Computed values

With rev-vdW-DF2, we obtain for Re(0001) with adsorbed H2S and no other surface species or termination layer (molecular adsorbate, areal density 0.95 nm⁻²) (remark: at best metastable, as a reacted form is lower in r2SCAN+rVV10) a shortest interfacial S-Re bond, adsorbate S to substrate Re of 2.42 Å.